Calculated properties

Crystal & Space group & Case & Method & Average nearest-neighbor distance [Å] & Slab thickness d between the centres of the outermost atoms [Å] & Closest atom–atom distance [Å] \\
\hline
NaLiBe2As2 & P-3m1 & (11-20) surface, 5.7 Å film & HSE06 & 2.395 & 4.094 & 2.153 \\